Computed values

formula; symmetry; system; functional; E_f [eV]
tetragonal Ga1 Si1 Sr1; I4₁md; neutral vacancy on the Ga sublattice, pure-element reservoirs, 30-atom supercell; DFT (r2SCAN); 1.0